DFT results

Crystal & Space group & System & Method & Theoretical E$_{gap}$ [eV] & observed \\
\hline
ZrHf$_3$Y$_4$Sb$_4$ & No. 12 & - & HSE & 0.00 & - \\
KCuCl2 & I-42d & - & HSE12+SOC & 3.52 & - \\
B$_2$NP & No. 26 & - & HLE17 & 1.96 & - \\
ScAlN2 & P3m1 & - & TASK & 4.07 & - \\
AuSn2 & R-3m & +2.25% shear strain between [11-20] and [0001] & HSE & 0.00 & unstrained AuSn2 (Pbca): band gap 0 eV (a metal, no gap) \\
Rb$_2$SiH$_6$ & No. 225 & - & TASK & 4.49 & - \\
WPd4 & R-3m & - & optB88-vdW & 0.00 & - \\
BiZnCsBr$_6$ & No. 149 & - & HSE & 4.28 & - \\